Simulation summary

MgSe (P42/mnm) | HSE06 hybrid DFT | calculated E_g (direct) 3.61 eV [lab value: MgSe (zinc blende, F-43m): band gap = 4.05 eV (300 K)]